Y₂Co₃AlGe₄ (space group P4̄m2, tetragonal), In incorporated on the Al sublattice, 1 in every 4 substituted | DFT (r2SCAN) (remark: doubtful: the cells may be in different spin or electronic states, so their differences needn't come from the stated change) | lattice parameter a 4.052 Å | lattice constant c 10.11 Å | relative change in volume per atom 1.898 %